Simulation summary

1. clean Ge(001)-2x1, reaction SiH3CH3(g) → SiH2CH3* + H* (dissociative adsorption; SiH2CH3 goes to the Ge atom and H to the B atom) at the two atoms of one dimer (bare Ge and bare B), periodic surface cell, 2.56 nm²: rev-vdW-DF2//r²SCAN+rVV10 (remark: r2SCAN+rVV10 missed its lab check on barriers; a barrierless path may exist; a higher saddle may lie on the way; a lower path may exist; the saddle covers only a later part of the step; the saddle may be that of another motion) activation energy from the start of the reaction path 0.09 eV, E_TS − E(separated reactants) -0.45 eV, E_a,rev 1.06 eV
2. the gas-phase dissociative ionization e⁻ + InMe2(vinyl) → InMe2 + C2H3⁺ + 2 e⁻: r²SCAN-D4//ωB97X-D3(BJ) (remark: not checked against measurements) 0 K thermochemical threshold energy 11.52 eV
3. amorphous InGaZnO_x (In/Ga/Zn molar ratio 1/3/6), O atom (bonded to 1 Ga and 3 Zn; 2.95 Å from the defect) at interstitial H (charge -1; as a hydroxyl; nearest metals Zn at 2.4 Å, Zn at 2.4 Å, Zn at 2.6 Å, Ga at 2.7 Å and Ga at 2.8 Å): HSE06 on r²SCAN geometries (remark: such values missed their lab check; a learned potential made the glass; metals trap two of the electrons, and in HSE06 such forms are almost never as stable as charge +1; includes a lasting rearrangement of the glass) ¹⁷O quadrupole coupling constant (C_Q) 2.72 MHz
4. β-Ga2O3 in C2/m, tetrahedral Ga site: HSE06 hybrid DFT minimum principal value of the onsite force-constant tensor Φ_ii of the gallium atom 19.4 eV/Å², Ga self-force constant in the principal direction of intermediate stiffness 24.2 eV/Å², maximum principal value of the onsite force-constant tensor Φ_ii of the gallium atom 26.8 eV/Å²